Computed values

With PW91, we obtain for monoclinic Na₂AgIn₃S₆ [C2/m] (remark: doubtful: it includes the strain energy of another functional's geometry) an energy of mixing from NaInS2 and AgInS2 in the R-3m structure of -4.223 meV/atom.